PBEsol on HSE06 geometries predicts that an O vacancy (charge 0; 0.7 Å into the amorphous SiO2 from the interface; nearest its centre are O at 2.1 Å, O at 2.5 Å and Hf at 2.5 Å) in a stack of orthorhombic-phase (100) Hf₀.₅Zr₀.₅O₂ on top of a-SiO₂ (remark: atoms' shifts narrowly missed their lab check; one small model of the interface; the alloy is an ordered stand-in; atoms move off their sites) has an initial-state contribution to the defect-induced O 1s binding-energy shift of an atom 2.1 Å from the defect's center of 0.22 eV, an initial-state contribution to the defect-induced O 1s binding-energy shift of an atom 2.5 Å from the defect's center of 0.00 eV, an initial-state contribution to the defect-induced Hf 4f binding-energy shift of an atom 2.5 Å from the defect's center of -0.20 eV, an initial-state contribution to the defect-induced O 1s binding-energy shift of an atom 2.6 Å from the defect's center of 0.08 eV, an initial-state contribution to the defect-induced O 1s binding-energy shift of an atom 2.7 Å from the defect's center of -0.18 eV and an initial-state contribution to the defect-induced O 1s binding-energy shift of an atom 2.9 Å from the defect's center of -0.18 eV.
PBEsol on HSE06 geometries predicts that an O vacancy with added H (charge +2; spin moment 1 μB; 1.4 Å into the amorphous InGaZnO4 from the interface; nearest its centre are H at 0.0 Å, O at 1.0 Å and O at 2.5 Å) in a stack of a-SiO₂/a-InGaZnO₄ stack (remark: atoms' shifts narrowly missed their lab check; one small model of the interface; includes a wider rearrangement of the stack; atoms move off their sites; the passivant doesn't stay bonded at the defect) has an initial-state ΔBE(O 1s) due to the defect (single atom, higher ΔBE of 2 site types 3.3 Å from defect center) of 0.48 eV, an initial-state contribution to the defect-induced O 1s binding-energy shift of an atom 3.4 Å from the defect's center of -0.39 eV, an initial-state contribution to the defect-induced O 1s binding-energy shift of an atom 3.5 Å from the defect's center of 0.23 eV and an initial-state contribution to the defect-induced Si 2p binding-energy shift of an atom 3.6 Å from the defect's center of 0.77 eV.
PBEsol on HSE06 geometries predicts that an O vacancy (charge 0; 3.1 Å into the amorphous SiO2 from the interface; nearest its centre are Si at 1.4 Å, Si at 1.4 Å and O at 2.3 Å) in a stack of (001)Si/SiO₂ structure (remark: atoms' shifts narrowly missed their lab check; one small model of the interface) has an initial-state contribution to the defect-induced O 1s binding-energy shift of an atom 2.7 Å from the defect's center of -0.10 eV, an initial-state contribution to the defect-induced Si 2p binding-energy shift of an atom 3.3 Å from the defect's center of -0.12 eV, an initial-state contribution to the defect-induced O 1s binding-energy shift of an atom 3.4 Å from the defect's center of -0.01 eV, a mean defect-induced chemical shift of the silicon 2p binding energy (initial state, 2 atoms, lower-valued of 2 environments at 3.7 Å from the defect centre) of 0.05 eV, an initial-state ΔBE(Si 2p) due to the defect (single atom, higher ΔBE of 2 site types 3.7 Å from defect center) of 0.09 eV and an initial-state contribution to the defect-induced O 1s binding-energy shift of an atom 3.9 Å from the defect's center of -0.06 eV.
PBEsol on HSE06 geometries gives an O vacancy (charge +2; 1.7 Å into the amorphous SiO2 from the interface at the C face (000-1) of 4H-SiC; nearest its centre are O at 2.0 Å, Si at 2.0 Å and O at 2.4 Å) in a stack of SiO2 on the polar faces of 4H-SiC (remark: atoms' shifts narrowly missed their lab check; one small model of the interface) an initial-state contribution to the defect-induced O 1s binding-energy shift of an atom 3.6 Å from the defect's center of 1.22 eV, an initial-state contribution to the defect-induced O 1s binding-energy shift of an atom 3.9 Å from the defect's center of 0.79 eV and an initial-state contribution to the defect-induced C 1s binding-energy shift of an atom 4.0 Å from the defect's center of 0.95 eV.
PBEsol on HSE06 geometries predicts that an O vacancy (charge 0; 2.2 Å into the amorphous SiO2 from the Si/SiO2 interface at the channel's lower face; nearest its centre are Si at 1.3 Å, Si at 1.3 Å and O at 2.1 Å) in a stack of HfO₂/SiO₂/(001) Si heterostructure (remark: atoms' shifts narrowly missed their lab check; one small model of the interface) has an initial-state contribution to the defect-induced O 1s binding-energy shift of an atom 3.1 Å from the defect's center of -0.02 eV, a defect-induced initial-state Si 2p binding-energy shift averaged over 2 atoms 3.3 Å from the defect center of 0.00 eV, an initial-state contribution to the defect-induced Si 2p binding-energy shift of an atom 3.4 Å from the defect's center of -0.01 eV, an initial-state contribution to the defect-induced O 1s binding-energy shift of an atom 3.4 Å from the defect's center of -0.01 eV, an initial-state contribution to the defect-induced O 1s binding-energy shift of an atom 3.5 Å from the defect's center of 0.00 eV and an initial-state contribution to the defect-induced Hf 4f binding-energy shift of an atom 3.8 Å from the defect's center of -0.06 eV.
PBEsol on HSE06 geometries gives a Si dangling bond (backed by one Ge, one O and one Si) (charge 0; spin moment 1 μB; 0.7 Å into the Si0.5Ge0.5 from the interface; nearest its centre are Si at 0.0 Å, O at 1.6 Å and Si at 2.3 Å) in a stack of Si₀.₅Ge₀.₅(001)/SiO₂ heterostructure with the Si₀.₅Ge₀.₅ epitaxially strained to Si (remark: atoms' shifts narrowly missed their lab check; one small model of the interface; the alloy is an ordered stand-in) an initial-state contribution to the defect-induced O 1s binding-energy shift of an atom 3.9 Å from the defect's center of -0.05 eV, an initial-state contribution to the defect-induced Ge 2p binding-energy shift of an atom 3.9 Å from the defect's center of 0.02 eV and an initial-state contribution to the defect-induced O 1s binding-energy shift of an atom 4.0 Å from the defect's center of -0.01 eV.
PBEsol on HSE06 geometries gives interstitial H (charge +1; 6.7 Å into the amorphous SiO2 from the interface; nearest its centre are H at 0.0 Å, O at 1.0 Å and O at 2.3 Å) in a stack of (001)-oriented monoclinic HfO₂ on amorphous SiO₂ (remark: atoms' shifts narrowly missed their lab check; one small model of the interface) an initial-state contribution to the defect-induced O 1s binding-energy shift of an atom 2.9 Å from the defect's center of 1.23 eV, an initial-state contribution to the defect-induced Si 2p binding-energy shift of an atom 3.0 Å from the defect's center of 0.96 eV, a defect-induced O 1s core-level binding energy shift (initial-state approximation, single atom at 3.2 Å from the defect centre, lower-valued of 2 groups there) of 0.64 eV, an initial-state ΔBE(O 1s) due to the defect (single atom, higher ΔBE of 2 site types 3.2 Å from defect center) of 0.72 eV, a defect-induced initial-state Si 2p binding-energy shift averaged over 2 atoms 3.5 Å from the defect center of 0.77 eV and a defect-induced initial-state O 1s binding-energy shift averaged over 2 atoms 3.5 Å from the defect center of 1.34 eV.
PBEsol on r2SCAN geometries gives an O vacancy (2.1 Å into the amorphous HfO2 from the electrode's outer plane; nearest its centre are O at 0.8 Å, Hf at 2.1 Å and Ti at 2.3 Å) in a stack of TiN(001)/a-HfO₂/TiN(001) (+5.2 O/nm²) (remark: atoms' shifts narrowly missed their lab check; one small model of the interface; the stack has a lower, rebuilt form; includes a wider rearrangement of the stack; atoms move off their sites) an initial-state contribution to the defect-induced O 1s binding-energy shift of an atom 2.8 Å from the defect's center of 0.04 eV, an initial-state contribution to the defect-induced O 1s binding-energy shift of an atom 2.9 Å from the defect's center of 0.04 eV, an initial-state contribution to the defect-induced N 1s binding-energy shift of an atom 3.0 Å from the defect's center of 0.13 eV, an initial-state contribution to the defect-induced N 1s binding-energy shift of an atom 3.2 Å from the defect's center of 0.09 eV, an initial-state contribution to the defect-induced O 1s binding-energy shift of an atom 3.3 Å from the defect's center of 0.18 eV and an initial-state contribution to the defect-induced N 1s binding-energy shift of an atom 3.3 Å from the defect's center of 0.09 eV.
PBEsol on HSE06 geometries gives an O vacancy (charge +2; 1.2 Å into the amorphous Al2O3 from the interface; nearest its centre are O at 1.6 Å, Al at 2.1 Å and In at 2.5 Å) in a stack of a-Al₂O₃/bixbyite In₂O₃(001) (remark: atoms' shifts narrowly missed their lab check; one small model of the interface) an initial-state ΔBE(O 1s) due to the defect (single atom, higher ΔBE of 2 site types 3.3 Å from defect center) of 0.63 eV, an initial-state contribution to the defect-induced In 3d binding-energy shift of an atom 3.3 Å from the defect's center of 0.36 eV, an initial-state contribution to the defect-induced O 1s binding-energy shift of an atom 3.4 Å from the defect's center of 0.62 eV and an initial-state contribution to the defect-induced O 1s binding-energy shift of an atom 3.5 Å from the defect's center of 0.53 eV.
PBEsol on r2SCAN geometries predicts that F on O's site (2.1 Å into the amorphous SiO2 from the electrode's outer plane; nearest its centre are F at 0.0 Å, Si at 1.6 Å and Ti at 2.2 Å) in a stack of amorphous HfO2 and amorphous SiO2 between TiN(001) electrodes with 1.7 more O per nm² (remark: atoms' shifts narrowly missed their lab check; one small model of the interface) has a defect-induced initial-state O 1s binding-energy shift averaged over 3 atoms 3.2 Å from the defect center of 0.05 eV, an initial-state contribution to the defect-induced N 1s binding-energy shift of an atom 3.2 Å from the defect's center of 0.06 eV, an initial-state contribution to the defect-induced Si 2p binding-energy shift of an atom 3.3 Å from the defect's center of 0.12 eV, an initial-state contribution to the defect-induced Si 2p binding-energy shift of an atom 3.4 Å from the defect's center of 0.20 eV, an initial-state contribution to the defect-induced Ti 2p binding-energy shift of an atom 3.5 Å from the defect's center of 0.02 eV and an initial-state contribution to the defect-induced Si 2p binding-energy shift of an atom 3.6 Å from the defect's center of 0.23 eV.
PBEsol on HSE06 geometries predicts that an O vacancy with added N (charge 0; spin moment 1 μB; 5.3 Å into the amorphous Al2O3 from the interface; nearest its centre are N at 0.0 Å, Al at 1.9 Å and Al at 2.0 Å) in a stack of a-Al₂O₃/a-In₃GaZn₂O₈ stack (remark: atoms' shifts narrowly missed their lab check; one small model of the interface) has an initial-state contribution to the defect-induced O 1s binding-energy shift of an atom 3.3 Å from the defect's center of -0.03 eV, an initial-state contribution to the defect-induced Al 2p binding-energy shift of an atom 3.3 Å from the defect's center of -0.02 eV and an initial-state contribution to the defect-induced Al 2p binding-energy shift of an atom 3.5 Å from the defect's center of -0.06 eV.
PBEsol on HSE06+D3(BJ) geometries predicts that an O vacancy (charge +2; 6.1 Å into the amorphous HfO2 from the interface; nearest its centre are O at 2.3 Å, O at 2.3 Å and O at 2.4 Å) in a stack of amorphous HfO₂/monolayer MoS₂ stack (remark: atoms' shifts narrowly missed their lab check; one small model of the interface; includes a wider rearrangement of the stack) has a defect-induced O 1s core-level binding energy shift (initial-state approximation, single atom at 2.3 Å from the defect centre, lower-valued of 2 groups there) of -0.25 eV, an initial-state ΔBE(O 1s) due to the defect (single atom, higher ΔBE of 2 site types 2.3 Å from defect center) of 0.52 eV, an initial-state contribution to the defect-induced O 1s binding-energy shift of an atom 2.4 Å from the defect's center of 0.55 eV, an initial-state contribution to the defect-induced Hf 4f binding-energy shift of an atom 2.4 Å from the defect's center of 0.73 eV, an initial-state contribution to the defect-induced O 1s binding-energy shift of an atom 2.5 Å from the defect's center of 0.40 eV and a defect-induced O 1s core-level binding energy shift (initial-state approximation, single atom at 2.7 Å from the defect centre, lower-valued of 2 groups there) of 0.29 eV.
PBEsol on HSE06 geometries predicts that an O vacancy (charge +2; 1.2 Å into the amorphous SiO2 from the interface at the Ga face (0001) of GaN; nearest its centre are Ga at 2.3 Å, O at 2.4 Å and Si at 2.9 Å) in a stack of SiO₂/GaN (polar faces) (remark: atoms' shifts narrowly missed their lab check; one small model of the interface; atoms move off their sites) has an initial-state contribution to the defect-induced O 1s binding-energy shift of an atom 3.2 Å from the defect's center of -0.23 eV, a defect-induced initial-state N 1s binding-energy shift averaged over 2 atoms 3.3 Å from the defect center of 0.98 eV, an initial-state contribution to the defect-induced Ga 2p binding-energy shift of an atom 3.4 Å from the defect's center of 0.23 eV, an initial-state contribution to the defect-induced O 1s binding-energy shift of an atom 3.4 Å from the defect's center of 0.67 eV, an initial-state contribution to the defect-induced Ga 2p binding-energy shift of an atom 3.5 Å from the defect's center of 1.07 eV and an initial-state contribution to the defect-induced O 1s binding-energy shift of an atom 3.5 Å from the defect's center of 1.05 eV.
PBEsol on HSE06 geometries gives interstitial H (charge +1; 4.0 Å into the amorphous Al2O3 from the interface; nearest its centre are H at 0.0 Å, O at 1.0 Å and O at 2.2 Å) in a stack of a-Al₂O₃/a-SiO₂ stack (remark: atoms' shifts narrowly missed their lab check; one small model of the interface) an initial-state contribution to the defect-induced O 1s binding-energy shift of an atom 1.0 Å from the defect's center of 2.96 eV, an initial-state contribution to the defect-induced O 1s binding-energy shift of an atom 2.2 Å from the defect's center of 0.67 eV, an initial-state contribution to the defect-induced O 1s binding-energy shift of an atom 2.3 Å from the defect's center of 0.83 eV, a defect-induced Al 2p core-level binding energy shift (initial-state approximation, single atom at 2.3 Å from the defect centre, lower-valued of 2 groups there) of 1.22 eV, an initial-state ΔBE(Al 2p) due to the defect (single atom, higher ΔBE of 2 site types 2.3 Å from defect center) of 1.36 eV and an initial-state contribution to the defect-induced O 1s binding-energy shift of an atom 2.7 Å from the defect's center of 0.53 eV.
PBEsol on HSE06 geometries gives interstitial H (charge +1; 0.2 Å into the amorphous HfO2 from the interface; nearest its centre are H at 0.0 Å, O at 1.0 Å and O at 2.1 Å) in a stack of a-HfO₂/a-In₃GaZn₂O₈ stack (remark: atoms' shifts narrowly missed their lab check; one small model of the interface) an initial-state contribution to the defect-induced O 1s binding-energy shift of an atom 1.0 Å from the defect's center of 1.47 eV, an initial-state contribution to the defect-induced O 1s binding-energy shift of an atom 2.1 Å from the defect's center of 0.14 eV, an initial-state contribution to the defect-induced Hf 4f binding-energy shift of an atom 2.5 Å from the defect's center of 0.37 eV, an initial-state contribution to the defect-induced Zn 2p binding-energy shift of an atom 2.5 Å from the defect's center of 0.20 eV, an initial-state contribution to the defect-induced O 1s binding-energy shift of an atom 2.6 Å from the defect's center of 0.15 eV and an initial-state contribution to the defect-induced In 3d binding-energy shift of an atom 2.7 Å from the defect's center of 0.12 eV.
PBEsol on r2SCAN geometries gives Al on Zr's site (3.1 Å into the orthorhombic Hf0.5Zr0.5O2 from the electrode's outer plane that the polarization points towards; nearest its centre are Al at 0.0 Å, O at 1.8 Å and O at 1.8 Å) in a stack of W(001)/orthorhombic Hf₀.₅Zr₀.₅O₂/W(001) stack with 6.0 extra O atoms per nm² (remark: atoms' shifts narrowly missed their lab check; one small model of the interface; the stack has a lower, rebuilt form) an initial-state contribution to the defect-induced O 1s binding-energy shift of an atom 3.0 Å from the defect's center of -0.14 eV, a defect-induced W 4f core-level binding energy shift (initial-state approximation, single atom at 3.3 Å from the defect centre, lower-valued of 2 groups there) of 0.21 eV, an initial-state ΔBE(W 4f) due to the defect (single atom, higher ΔBE of 2 site types 3.3 Å from defect center) of 0.30 eV, an initial-state contribution to the defect-induced Hf 4f binding-energy shift of an atom 3.3 Å from the defect's center of -0.06 eV, an initial-state contribution to the defect-induced Hf 4f binding-energy shift of an atom 3.4 Å from the defect's center of -0.07 eV and a defect-induced Zr 3d core-level binding energy shift (initial-state approximation, single atom at 3.5 Å from the defect centre, lower-valued of 2 groups there) of 0.17 eV.
PBEsol on HSE06 geometries gives a Ge vacancy (charge 0; 0.5 Å into the Si0.75Ge0.25 from the interface; nearest its centre are O at 1.5 Å, Si at 2.2 Å and Ge at 2.4 Å) in a stack of SiO2 on Si0.75Ge0.25(001) strained to Si (remark: atoms' shifts narrowly missed their lab check; one small model of the interface; the alloy is an ordered stand-in; atoms move off their sites) an initial-state contribution to the defect-induced O 1s binding-energy shift of an atom 3.0 Å from the defect's center of 0.03 eV, an initial-state contribution to the defect-induced Si 2p binding-energy shift of an atom 3.2 Å from the defect's center of 0.33 eV, an initial-state contribution to the defect-induced Si 2p binding-energy shift of an atom 3.4 Å from the defect's center of 0.37 eV, a defect-induced O 1s core-level binding energy shift (initial-state approximation, single atom at 3.5 Å from the defect centre, lower-valued of 2 groups there) of -0.06 eV, an initial-state ΔBE(O 1s) due to the defect (single atom, higher ΔBE of 2 site types 3.5 Å from defect center) of 0.00 eV and an initial-state contribution to the defect-induced Si 2p binding-energy shift of an atom 3.6 Å from the defect's center of 0.46 eV.
PBEsol on HSE06 geometries gives Sn on Zn's site with added H (charge +3; 3.3 Å into the amorphous InGaZn4O7 from the interface; nearest its centre are O at 1.8 Å, Zn at 2.0 Å and O at 2.0 Å) in a stack of amorphous Al2O3 on amorphous InGaZn4O7 (remark: atoms' shifts narrowly missed their lab check; one small model of the interface) an initial-state contribution to the defect-induced O 1s binding-energy shift of an atom 1.8 Å from the defect's center of 1.30 eV, an initial-state contribution to the defect-induced Zn 2p binding-energy shift of an atom 2.0 Å from the defect's center of 0.98 eV, an initial-state contribution to the defect-induced O 1s binding-energy shift of an atom 2.0 Å from the defect's center of 0.84 eV, an initial-state contribution to the defect-induced O 1s binding-energy shift of an atom 2.1 Å from the defect's center of 0.76 eV, an initial-state contribution to the defect-induced Ga 2p binding-energy shift of an atom 2.1 Å from the defect's center of 0.87 eV and an initial-state contribution to the defect-induced O 1s binding-energy shift of an atom 2.4 Å from the defect's center of 1.30 eV.
PBEsol on HSE06 geometries gives an O vacancy with added 2 H (charge +2; 0.9 Å into the amorphous InGa3Zn2O8 from the interface; nearest its centre are H at 1.0 Å, H at 1.4 Å and O at 2.0 Å) in a stack of a-Al₂O₃/a-InGa₃Zn₂O₈ stack (remark: atoms' shifts narrowly missed their lab check; one small model of the interface; includes a wider rearrangement of the stack) a defect-induced O 1s core-level binding energy shift (initial-state approximation, single atom at 3.3 Å from the defect centre, lower-valued of 2 groups there) of 0.22 eV, an initial-state ΔBE(O 1s) due to the defect (single atom, higher ΔBE of 2 site types 3.3 Å from defect center) of 0.76 eV, an initial-state contribution to the defect-induced Zn 2p binding-energy shift of an atom 3.4 Å from the defect's center of 0.59 eV, an initial-state contribution to the defect-induced Al 2p binding-energy shift of an atom 3.5 Å from the defect's center of 0.36 eV, an initial-state contribution to the defect-induced O 1s binding-energy shift of an atom 3.5 Å from the defect's center of 0.54 eV and an initial-state contribution to the defect-induced O 1s binding-energy shift of an atom 4.0 Å from the defect's center of 0.25 eV.
PBEsol on HSE06 geometries predicts that an O vacancy (charge 0; 1.0 Å into the amorphous Al2O3 from the interface; nearest its centre are Al at 1.5 Å, Al at 1.7 Å and Hf at 2.0 Å) in a stack of a-HfO₂/a-Al₂O₃ stack (remark: atoms' shifts narrowly missed their lab check; one small model of the interface) has a defect-induced O 1s core-level binding energy shift (initial-state approximation, single atom at 2.7 Å from the defect centre, lower-valued of 2 groups there) of -0.40 eV, an initial-state ΔBE(O 1s) due to the defect (single atom, higher ΔBE of 2 site types 2.7 Å from defect center) of -0.02 eV, an initial-state contribution to the defect-induced O 1s binding-energy shift of an atom 2.8 Å from the defect's center of 0.05 eV, a defect-induced O 1s core-level binding energy shift (initial-state approximation, single atom at 2.9 Å from the defect centre, lower-valued of 2 groups there) of -0.23 eV, an initial-state ΔBE(O 1s) due to the defect (single atom, higher ΔBE of 2 site types 2.9 Å from defect center) of -0.15 eV and an initial-state contribution to the defect-induced Al 2p binding-energy shift of an atom 3.3 Å from the defect's center of -0.05 eV.
PBEsol on HSE06 geometries gives an N dangling bond (backed by two Si) with S in place of the N (charge 0; 4.8 Å into the amorphous Si4O5N2 from the interface; nearest its centre are S at 0.0 Å, Si at 2.1 Å and Si at 2.1 Å) in a stack of (001)Si/Si₄O₅N₂ structure (remark: atoms' shifts narrowly missed their lab check; one small model of the interface) a defect-induced O 1s core-level binding energy shift (initial-state approximation, single atom at 3.8 Å from the defect centre, lower-valued of 2 groups there) of -0.05 eV, an initial-state ΔBE(O 1s) due to the defect (single atom, higher ΔBE of 2 site types 3.8 Å from defect center) of 0.03 eV, an initial-state contribution to the defect-induced Si 2p binding-energy shift of an atom 3.8 Å from the defect's center of 0.06 eV and an initial-state contribution to the defect-induced O 1s binding-energy shift of an atom 3.9 Å from the defect's center of -0.05 eV.
PBEsol on HSE06 geometries predicts that interstitial H (charge +1; 2.2 Å into the amorphous InGaZnO4 from the interface; nearest its centre are H at 0.0 Å, O at 1.0 Å and O at 1.8 Å) in a stack of a-Al₂O₃/a-InGaZnO₄ stack (remark: atoms' shifts narrowly missed their lab check; one small model of the interface; includes a wider rearrangement of the stack) has an initial-state contribution to the defect-induced O 1s binding-energy shift of an atom 1.0 Å from the defect's center of 0.68 eV, an initial-state contribution to the defect-induced O 1s binding-energy shift of an atom 1.8 Å from the defect's center of 0.44 eV, an initial-state contribution to the defect-induced O 1s binding-energy shift of an atom 2.4 Å from the defect's center of 0.11 eV, an initial-state contribution to the defect-induced Zn 2p binding-energy shift of an atom 2.5 Å from the defect's center of 0.10 eV, an initial-state contribution to the defect-induced Zn 2p binding-energy shift of an atom 2.6 Å from the defect's center of 0.03 eV and an initial-state contribution to the defect-induced In 3d binding-energy shift of an atom 2.6 Å from the defect's center of 0.04 eV.
PBEsol on HSE06 geometries predicts that an O vacancy (charge +2; 4.2 Å into the amorphous HfO2 from the interface; nearest its centre are O at 0.1 Å, Hf at 2.0 Å and Hf at 2.1 Å) in a stack of (001)Si/HfO₂ structure (remark: atoms' shifts narrowly missed their lab check; one small model of the interface; includes a wider rearrangement of the stack; atoms move off their sites; the defect has rebonded away from its first site; not converged with the cell's size) has an initial-state contribution to the defect-induced O 1s binding-energy shift of an atom 3.5 Å from the defect's center of 0.65 eV, an initial-state contribution to the defect-induced Hf 4f binding-energy shift of an atom 3.6 Å from the defect's center of 0.55 eV, an initial-state contribution to the defect-induced O 1s binding-energy shift of an atom 3.7 Å from the defect's center of 0.93 eV and an initial-state contribution to the defect-induced Hf 4f binding-energy shift of an atom 3.7 Å from the defect's center of 0.57 eV.